When RuAl2 (space group I4/mmm) is calculated with PBEsol, the density of states within about 0.4 eV of the Fermi level is 0.183 states/eV per atom, the shear modulus (Hill average) is 129.6 GPa, the Young's modulus (Hill average) is 313.4 GPa, the elastic constant C11 is 312.3 GPa, the elastic constant C12 is 117.3 GPa and the elastic constant C13 is 117.3 GPa.
We ran PBEsol on beta-AlNi (remark: doubtful: the average over energy may be far from the value at the Fermi level itself, and can even change the other way) and found that its density of states within about 0.4 eV of the Fermi level is 0.423 states/eV per atom.